DFT results

TiMnO₄ (titanium manganese oxide) (P2₁/c), S replacing O (S_O) (next to 1 Mn and 2 Ti), on 1 of 24 sublattice sites; r²SCAN; energy of substitution: 4.72 eV
La₃Te₄ (lanthanum telluride) (I4̄3d), Br replacing Te (Br_Te), on 1 of 16 sublattice sites; GGA-PBEsol; energy of substitution: -0.04 eV
Mg₄IrPtAl₂ intermetallic (P6̄m2), Zn replacing Pt (Zn_Pt), on 1 of 4 sublattice sites; HSE; energy of substitution: 2.43 eV
Li₂ZnGeS₄ (Pc), Bi replacing Ge (Bi_Ge), on 1 of 4 sublattice sites; r2SCAN+D3(BJ)-ATM; energy of substitution: 1.87 eV
FePd₃ intermetallic (P6₃/mmc), Co replacing Fe (Co_Fe), on 1 of 6 sublattice sites; AM05 (remark: doubtful: it includes the strain energy of another functional's geometry); energy of substitution: 0.61 eV
hP12-WB2 (P63/mmc), Cd substituting for W, 1 in 16; GGA-PBEsol; energy of substitution: 4.20 eV
La₂CoZnBi intermetallic (P4/mmm), Au replacing Zn (Au_Zn), on 1 of 6 sublattice sites; GGA-PBEsol; energy of substitution: 0.10 eV
CaCdPH (P6₃mc), Sc replacing Ca (Sc_Ca), on 1 of 8 sublattice sites; GGA-PBEsol (remark: doubtful); energy of substitution: 1.12 eV
Nb₅W₄ intermetallic (I4/mmm), Zr replacing Nb (Zr_Nb) (8-fold site), on 1 of 15 sublattice sites; r2SCAN+SOC; energy of substitution: 0.58 eV
BiSb₂Te₃ (P3̄m1), N replacing Te (N_Te) (next to 3 Sb), on 1 of 18 sublattice sites; vdW-DF3-opt1 (remark: doubtful); energy of substitution: 2.22 eV
NpOs₂Si₂ (neptunium osmium silicide) (I4/mmm), Cu replacing Os (Cu_Os), on 1 of 10 sublattice sites; GGA-PBEsol; energy of substitution: 0.57 eV
Sc₄Te₄Se (C2/m), I replacing Te (I_Te) (5-fold site), on 1 of 12 sublattice sites; HSE; energy of substitution: 0.81 eV
GeSiC (I4̄m2), As replacing Si (As_Si), on 1 of 10 sublattice sites; PET-MAD-S 1.6 (machine-learned potential); energy of substitution: 1.59 eV
YScPt intermetallic (P31m), Hf replacing Y (Hf_Y), on 1 of 9 sublattice sites; r²SCAN; energy of substitution: 0.59 eV
double perovskite MgLa₂GeO₆, In replacing Mg (In_Mg), on 1 of 4 sublattice sites; HSE (remark: doubtful: it includes the strain energy of another functional's geometry); energy of substitution: 6.41 eV
ZrCu2Ga (Fm-3m), Al substituting for Ga, 1 in 8; GGA-PBEsol; energy of substitution: -0.20 eV
InGaZnO₄ (indium gallium zinc oxide) (R3m), Br replacing O (Br_O) (next to 3 Ga), on 1 of 28 sublattice sites; r2SCAN+rVV10; energy of substitution: 6.10 eV
Cu3N (Pm-3m), Rh substituting for Cu, 1 in 24; vdW-DF3-opt1; energy of substitution: 1.12 eV
WMoRuNi intermetallic (Pmm2), Fe replacing Mo (Fe_Mo), on 1 of 8 sublattice sites; r2SCAN+rVV10; energy of substitution: 0.68 eV
NiAl intermetallic (I4₁/amd), Ga replacing Al (Ga_Al), on 1 of 18 sublattice sites; PET-OMat-S (machine-learned potential); energy of substitution: 0.45 eV
vacancy-ordered double perovskite Cs₂TeBr₆ (Fm3̄m), Cl replacing Br (Cl_Br), on 1 of 24 sublattice sites; PBEsol+D3; energy of substitution: -0.11 eV
Sn₂GeSeTe₂ (P3m1), P replacing Se (P_Se) (next to 6 Sn), on 1 of 6 sublattice sites; GGA-PBEsol; energy of substitution: 0.85 eV
Zr₂RhPt₃Si₄ (zirconium rhodium platinum silicide) (P4̄m2), W replacing Zr (W_Zr), on 1 of 8 sublattice sites; r²SCAN; energy of substitution: 4.27 eV
In₆Al₂N₅P₃ (P1), Ge replacing Al (Ge_Al) (next to 1 N), on 1 of 4 sublattice sites; BEEF-vdW (remark: doubtful: it includes the strain energy of another functional's geometry); energy of substitution: 1.87 eV